| Crystal | Space group | Method | Result |
|---|---|---|---|
| HfMnCo2 | Fm-3m | DFT-r2SCAN | volume 13.8 Å³/atom |
| Mn3SnO8 | P63mc | r2SCAN+U | effective density of valence states at 300 K 4.8e+20 per cm³; distance to the next valence band of its spin 0.00 eV; distance to the valence top of the other spin 0.17 eV |